Calculated properties

An O atom (bonded to 4 Zn; 3.97 Å from the defect) at interstitial H (charge +1; as a hydroxyl; nearest metals Zn at 2.4 Å, Zn at 2.4 Å, Zn at 2.5 Å, Zn at 2.7 Å and In at 2.7 Å) in amorphous In-Ga-Zn-O (In:Ga:Zn = 1:1:4) was studied in r2SCAN meta-GGA (remark: such values missed their lab check; a learned potential made the glass), where its quadrupole coupling C_Q of ¹⁷O equals 3.89 MHz and its field-gradient asymmetry η equals 0.82.

A periodically ordered alloy containing 1 Mn_Ru per 16 Ru lattice sites in elemental ruthenium (Ru) (P6_3/mmc) (Ru15Mn (P-6m2), uncharged cell, stretched in the [0001] direction with all other strains free to relax) was studied in r2SCAN meta-GGA, where its magnetic moment (per 16-atom cell, at 0% tensile strain) equals 0.91 μB, its magnetic moment (per 16-atom cell, at 1% tensile strain) equals 0.86 μB, its magnetic moment (per 16-atom cell, at 2.5% tensile strain) equals 0.79 μB, its magnetic moment (per 16-atom cell, at 5% tensile strain) equals 0.73 μB, its magnetic moment (per 16-atom cell, at 7.5% tensile strain) equals 0.76 μB and its magnetic moment (per 16-atom cell, at 8.8% tensile strain) equals 0.77 μB.

the Pt(001)/P4mm-PbZr0.5Ti0.5O3(001)/Pt(001) junction in short circuit (16 cation planes thick, ending in (Zr,Ti)O2 below and PbO above, ordered alloy, fcc Pt strained to fit the film, abrupt single-domain model, polarized away from the top interface) was studied in LDA on r²SCAN+rVV10 geometries (remark: the same calculation in HSE06 missed its lab check), where its electron barrier (interface that the polarization points away from) equals 1.68 eV, its electron barrier (interface that the polarization points toward) equals 0.66 eV, its hole barrier (interface that the polarization points away from) equals 0.67 eV and its hole barrier (interface that the polarization points toward) equals 1.69 eV.

interstitial H near the interface of amorphous SiO2 on β-Ga2O3(010) (3.4 Å into the amorphous SiO2 from interface 1, bonded to 1 O at charge +1, bonded to 1 Si at charge -1) was studied in HISS (remark: one site in one model; its depth differs with its charge; the same calculation in HSE06 missed its lab check), where its transition level above valence band of β-Ga2O3 (+1/-1) equals 5.02 eV.

An O atom (bonded to 3 Ga; 2.42 Å from the defect) (the higher in shift of 2 such) at an O vacancy with two H 4.2 and 7.2 Å away (charge +2; as one H on metal and a hydroxyl; the missing O was bonded to 3 Ga; the metals nearest to the vacant site are Ga at 1.9 Å, Ga at 2.2 Å, Ga at 2.3 Å, Ga at 3.0 Å and Ga at 3.0 Å) in amorphous ternary oxide containing indium and gallium in a mole ratio of 1 to 5 was studied in r2SCAN meta-GGA (remark: not checked against measurements; a learned potential made the glass; without the cell's charged background, about 0.2 eV higher per unit of positive charge; with the core hole its sign may differ), where its initial-state O 1s binding-energy shift (relative to its element's mean in the defect-free film) equals 0.52 eV and its initial-state O 1s binding-energy shift (relative to the same atom without the defect) equals -0.24 eV.

A defect pair of a lattice vacancy and Sb at a substitutional site in diamond-cubic germanium (Fd-3m) (at the measured lattice, charge -1, spin 1, about C3v symmetry, nucleus: Ge with 4 Ge at 2.45 to 2.46 Å, 4.24 Å from the atom with the most spin, mean of 3 alike) was studied in HSE06 hybrid DFT (remark: the ground state is unsure; probably depends on the cell's size), where its net spin on the atom (in its Voronoi cell) equals 0.023 electrons, its net s spin on the atom (in its PAW sphere) equals 0.002 electrons and its net p spin on the atom (in its PAW sphere) equals 0.013 electrons.

Within r²SCAN+rVV10, P42/nmc tetragonal Hf0.5Zr0.5O2 containing 3.12% barium and 6.25% tantalum on the metal sites (zero pressure, one Zr15Hf14Ta2BaO64 SQS) (remark: this method missed its lab check; the tetragonal cell is distorted, and is tetragonal only on average) is found to have an energy relative to the polar Pca21 phase of 34.9 meV per formula unit.

Cd replacing Al in Al3YN4 (Cm) (ordered compound, not a random alloy, Wyckoff site 2a, 4 × N at d_avg = 1.96 Å) was studied in r2SCAN meta-GGA, where its Bader charge of the Cd atom (defect charge -1) equals 0.89 e.

Within r2SCAN meta-GGA, Sc replacing In in AlInP2 (P-4m2) is found to have a distance from the Sc atom to its nearest neighbour, P (charge 0) of 2.55 Å and a displacement of the Sc atom from the lattice site (charge 0) of 0.02 Å.

Cl replacing Te in zinc blende ZnTe (net spin moment: 1 μB for charge 0, 0 μB for charge -1) was studied in DD-r²SCAN (remark: one charge is never the lowest (negative U); one vibration describes it poorly; such barriers missed their lab check, and real ones can be far lower), where its classical capture barrier from the configuration-coordinate curves (electron capture at charge 0) equals 0.21 eV and its classical capture barrier from the configuration-coordinate curves (hole capture at charge -1) equals 1.32 eV.

An O atom (bonded to 1 Ga and 2 Zn; 2.41 Å from the defect) at interstitial H (charge -1; as H on metal; nearest metals Ga at 1.7 Å, Zn at 1.8 Å, Zn at 2.3 Å, Ga at 2.4 Å and Ga at 3.5 Å) in amorphous In-Ga-Zn-O (In:Ga:Zn = 1:1:2) was studied in LAK on r²SCAN geometries (remark: such values missed their lab check; a learned potential made the glass; usually not the lowest form at this charge), where its quadrupole coupling C_Q of ¹⁷O equals 3.17 MHz.

H3PO4-assisted hydrolysis of the Si–O bond in the SiO2 cluster model SiF3-OSiH3 in aqueous solution (3 additional explicit H₂O, etchant at 1 mol L⁻¹, associative reaction path) was studied in ωB97M-V/SMD//B3LYP-D4 (remark: this method missed its lab check), where its Gibbs energy of the product complex relative to the separated reactants (25 °C) equals 27.2 kJ/mol.

Within rev-vdW-DF2, Ta adatom on free-standing monolayer 2H-MoS2 (remark: the same atoms are lower as another defect; not checked against measurements) is found to have a binding energy of the free neutral atom to the sheet (positive if bound) of 3.44 eV.

the gas-phase protolysis SiH3N(CH3)2 + (CH3)3CNH2 → SiH2(N(CH3)2)(NHC(CH3)3) + H2 was studied in ωB97M-V//ωB97X-D3(BJ), where its reaction enthalpy at 298 K equals -61.1 kJ/mol, its Gibbs energy of reaction at 100 °C and 1 bar equals -39.0 kJ/mol, its Gibbs energy of reaction at 200 °C and 1 bar equals -32.6 kJ/mol, its Gibbs energy of reaction at 300 °C and 1 bar equals -26.6 kJ/mol and its Gibbs energy of reaction at 400 °C and 1 bar equals -20.6 kJ/mol.

C replacing Se in Zn3MgSe4 (P-43m) (chemically ordered alloy) was studied in HSE06 hybrid DFT (remark: the host's gap may be too narrow), where its transition level above valence band (-1/-2) equals 1.90 eV and its transition level below conduction band (-1/-2) equals 0.74 eV.

the transition state of the gas-phase ligand metathesis of ReCl5 with SiH(CH3)3 yielding ReHCl4 and SiCl(CH3)3 (along the triplet reaction coordinate) was studied in ωB97X-D3(BJ), where its Si-Cl distance (forming bond) equals 2.53 Å and its Si-Cl Mayer bond order (forming bond) equals 0.45.

the reaction H2O* → OH* + H* on Rh(111) precovered with 1.9 (EtCp) per nm² (1.57 nm² cell) was studied in r²SCAN+rVV10//rev-vdW-DF2 (remark: not checked against measurements; the slab's lower magnetic state isn't used), where its reaction energy (each species adsorbed separately) equals -0.25 eV.

Within r²SCAN with a full core hole, an O atom (neighbours Ga at 1.81 Å (which has 4 O), Zn at 1.91 Å (4 O), Zn at 1.93 Å (4 O); 3.76 Å from the defect) at an O vacancy (charge 0; the missing O was bonded to 2 Ga and 1 Zn; nearest metals Ga at 1.6 Å, Ga at 1.6 Å, Zn at 2.9 Å, Zn at 3.4 Å and Zn at 3.4 Å) in amorphous ternary oxide containing gallium and zinc in a mole ratio of 1 to 2 (1 eV line broadening, absolute energy scale set by the measured peak of ZnO) (remark: such values missed their lab check; a learned potential made the glass; includes a lasting rearrangement of the glass) is found to have an onset of the O K-edge absorption (where the cross-section reaches 0.25 Mb) of 532.40 eV, a centroid of the O K-edge absorption (over 528 to 548 eV) of 538.69 eV, a peak energy of the O K-edge absorption (1st of 2 peaks) of 535.5 eV and a peak energy of the O K-edge absorption (2nd of 2 peaks) of 543.4 eV.

An O atom (bonded to 2 Ga and 1 Zn at 1.80 to 1.95 Å) in amorphous ternary oxide containing gallium and zinc in a mole ratio of 5 to 1 (melt-quench model no. 7, without defects) was studied in LAK on r²SCAN geometries (remark: such values missed their lab check; a learned potential made the glass), where its quadrupole coupling C_Q of ¹⁷O equals 4.00 MHz.

an intermediate of the gas-phase reaction Ru(C2H5)Cp(CO)2 + Si(OH)(CH3)(OSiH3)2 → Ru(OSi(CH3)(OSiH3)2)Cp(CO)2 + C2H6 (singlet, in which the incoming O or N is bound to a CO's carbon, off the path; second reactant: a molecular model of a silanol beside a methyl; surface modeled: a low-k organosilicate) was studied in PW6B95-D3(BJ)//ωB97X-D3(BJ) (remark: not checked against measurements), where its enthalpy at 298 K relative to the separated reactants equals 41.4 kJ/mol.

Within ωB97X-D3(BJ), the protonolysis reaction IrCl(CO)3(g) + HI(g) → IrI(CO)3(g) + HCl(g) is found to have an activation entropy at 298 K and 1 bar (from separated reactants, singlet path) of -148.6 J/(mol K) and a zero-point contribution to the activation enthalpy (from separated reactants, singlet path) of -2.2 kJ/mol.

A Hf atom (bonded to 6 O at 1.98 to 2.34 Å; 2.4 Å from the defect's centre; 2.5 Å into the amorphous HfO2 from the interface) at an O vacancy (charge +2; 1.5 Å into the amorphous HfO2 from the interface) in a stack of amorphous HfO2 on monolayer WSe2 was studied in PBEsol ΔSCF on HSE06+D3(BJ) geometries (remark: atoms' shifts narrowly missed their lab check; one small model of the interface; includes a wider rearrangement of the stack; the frozen core made Hf's shifts 21% too large in test molecules), where its core-level Hf 4f binding-energy shift (relative to the mean line inside the amorphous HfO2 without the defect) equals 0.20 eV, its initial-state part of the Hf 4f shift (relative to the mean line inside the amorphous HfO2 without the defect) equals 0.21 eV and its final-state (screening) part of the Hf 4f shift (relative to the mean line inside the amorphous HfO2 without the defect) equals -0.01 eV.

A defect pair of Al replacing Hf and Al replacing Hf in monoclinic hafnium(IV) oxide (spin state with total moment 0 μB for defect charge 0 and 1 μB for defect charge -1, metastable form of the defect at charge -1) was studied in DD-r²SCAN (remark: a lower electronic state was found; one charge is never the lowest (negative U); from an extrapolated curve; such values missed their lab check), where its relaxation energy (charge -1, from the geometry of charge 0) equals 4.35 eV and its Huang Rhys factor (charge -1, from the geometry of charge 0) equals 160.

Within transition-state theory with Eckart tunneling on CCSD(T)//ωB97X-D3(BJ), the gas-phase ligand exchange via proton transfer ZrCl4 + HN(CH3)2 → Zr(N(CH3)2)Cl3 + HCl (remark: the same calculation in ωB97M-V missed its lab check on rates; its basis overbinds saddles with such heavy atoms, so the barrier is probably too low) is found to have a log10 of the rate constant in cm³ molecule⁻¹ s⁻¹ (100 °C, high-pressure limit) of -21.0, a log10 of the rate constant in cm³ molecule⁻¹ s⁻¹ (200 °C, high-pressure limit) of -19.4, a log10 of the rate constant in cm³ molecule⁻¹ s⁻¹ (300 °C, high-pressure limit) of -18.4 and a log10 of the rate constant in cm³ molecule⁻¹ s⁻¹ (400 °C, high-pressure limit) of -17.6.